Calculated properties

monoclinic K3Bi2ScTe6 (space group C2/m, #12) was studied in r2SCAN+rVV10, where its formation energy equals -0.98 eV/atom.